First-principles data

HSE06 run on MgTi2Sn [P4/mmm], Pb substituting for Mg, 1 in 8 finished: near-Fermi-level density of states (DOS, window half-width ≈ 0.4 eV) = 0.599 states/eV per atom
PBEsol run on Pd5Au2Ag [Pbam], lithium-on-silver substitution (Li_Ag), 1 in 4 finished: near-Fermi-level density of states (DOS, window half-width ≈ 0.4 eV) = 1.095 states/eV per atom
HSE06 run on Ti2VAu [P42/mmc], manganese-on-titanium substitution (Mn_Ti), 1 in 16 (remark: doubtful: the cells may be in different spin or electronic states, so their differences needn't come from the stated change) finished: near-Fermi-level density of states (DOS, window half-width ≈ 0.4 eV) = 0.449 states/eV per atom, total spin magnetic moment of the cell = 7.69 μ_B
rVV10 run on Ti2Cu3Al [P63/mmc], neutral Al-on-Ti antisite, 36-atom cell finished: near-Fermi-level density of states (DOS, window half-width ≈ 0.4 eV) = 0.847 states/eV per atom, degree of spin polarisation around EF = 15.24 %, total spin magnetic moment of the cell = 12.74 μ_B, highest spin magnetic moment among all atomic sites = 0.868 μ_B
PBEsol run on CaY2Te3 [P-3m1], neutral Y interstitial, 24-atom cell finished: near-Fermi-level density of states (DOS, window half-width ≈ 0.4 eV) = 0.514 states/eV per atom
PBEsol run on AgCu5Zn4 [P4/mmm] (remark: doubtful) finished: near-Fermi-level density of states (DOS, window half-width ≈ 0.4 eV) = 0.239 states/eV per atom
r2SCAN run on Rh3Cu5 [R-3m], neutral rhodium vacancy defect (Vac_Rh), 32-atom cell finished: near-Fermi-level density of states (DOS, window half-width ≈ 0.4 eV) = 0.833 states/eV per atom
r2SCAN run on spinel Mg2VO4, gold-on-magnesium substitution (Au_Mg), 1 in 8 finished: near-Fermi-level density of states (DOS, window half-width ≈ 0.4 eV) = 0.204 states/eV per atom, degree of spin polarisation around EF = 99.89 %, total spin magnetic moment of the cell = 3 μ_B, highest spin magnetic moment among all atomic sites = 0.660 μ_B
r2SCAN run on V4Mo3 [R-3m] finished: near-Fermi-level density of states (DOS, window half-width ≈ 0.4 eV) = 0.941 states/eV per atom
PBEsol run on NbFeNi2 [I4/mmm], vanadium-on-niobium substitution, 1 in 9 (remark: doubtful) finished: near-Fermi-level density of states (DOS, window half-width ≈ 0.4 eV) = 0.815 states/eV per atom, degree of spin polarisation around EF = -46.17 %, total spin magnetic moment of the cell = 15.6 μ_B, highest spin magnetic moment among all atomic sites = 1.886 μ_B
SOGGA11 run on SrRhZnIn [R3m], neutral indium antisite on the rhodium site (In_Rh), 32-atom cell (remark: doubtful: the average over energy may be far from the value at the Fermi level itself, and can even change the other way) finished: near-Fermi-level density of states (DOS, window half-width ≈ 0.4 eV) = 0.575 states/eV per atom
MS0 run on WVS3Se [Imm2], arsenic-on-sulfur substitution (As_S) (site 2 of 3), 1 in 12 finished: near-Fermi-level density of states (DOS, window half-width ≈ 0.4 eV) = 0.223 states/eV per atom, degree of spin polarisation around EF = 18.70 %, total spin magnetic moment of the cell = 4.507 μ_B, highest spin magnetic moment among all atomic sites = 1.202 μ_B
HSE06 run on Ti3TaC2 [R-3m], neutral xenon in an interstitial position (Xe_i), 24-atom cell finished: near-Fermi-level density of states (DOS, window half-width ≈ 0.4 eV) = 0.455 states/eV per atom
r2SCAN run on Pd3In [Pm-3m], zinc-on-indium substitution (Zn_In), 1 in 8 finished: near-Fermi-level density of states (DOS, window half-width ≈ 0.4 eV) = 0.728 states/eV per atom
PBEsol run on YPdGa2Al4 [P4/mmm] finished: near-Fermi-level density of states (DOS, window half-width ≈ 0.4 eV) = 0.237 states/eV per atom
SCAN run on CaRh4P3 [P4/mmm] finished: near-Fermi-level density of states (DOS, window half-width ≈ 0.4 eV) = 0.346 states/eV per atom
LDA run on La2Ni3Ga2 [P21/m], tin-on-gallium substitution (Sn_Ga), 1 in 8 finished: near-Fermi-level density of states (DOS, window half-width ≈ 0.4 eV) = 0.678 states/eV per atom
r2SCAN run on Nb6FeRh [Pm-3], platinum-on-rhodium substitution (Pt_Rh), 1 in 4 (remark: doubtful: the average over energy may be far from the value at the Fermi level itself, and can even change the other way) finished: near-Fermi-level density of states (DOS, window half-width ≈ 0.4 eV) = 0.759 states/eV per atom
r2SCAN+SOC run on ordered IrIn0.2Al0.8 [P4/mmm] finished: near-Fermi-level density of states (DOS, window half-width ≈ 0.4 eV) = 0.209 states/eV per atom
r2SCAN-L run on La3Y3P2As4 [C2] finished: near-Fermi-level density of states (DOS, window half-width ≈ 0.4 eV) = 0.095 states/eV per atom
r2SCAN run on ScPt12Sn3 [P4/mmm], neutral platinum vacancy defect (Vac_Pt) (site 5 of 5), 32-atom cell finished: near-Fermi-level density of states (DOS, window half-width ≈ 0.4 eV) = 0.419 states/eV per atom
HSE06 run on Ni2In3 [P-3m1], bismuth-on-indium substitution (Bi_In) (11-fold site), 1 in 18 (remark: doubtful: the average over energy may be far from the value at the Fermi level itself, and can even change the other way) finished: near-Fermi-level density of states (DOS, window half-width ≈ 0.4 eV) = 0.263 states/eV per atom
PBEsol run on Ti2C [I41/amd], iron-on-titanium substitution (Fe_Ti), 1 in 16 finished: near-Fermi-level density of states (DOS, window half-width ≈ 0.4 eV) = 0.670 states/eV per atom, degree of spin polarisation around EF = 3.37 %, total spin magnetic moment of the cell = 2.114 μ_B, highest spin magnetic moment among all atomic sites = 1.280 μ_B
HSE06 run on Ti2PdIn [P4/mmm] finished: near-Fermi-level density of states (DOS, window half-width ≈ 0.4 eV) = 0.869 states/eV per atom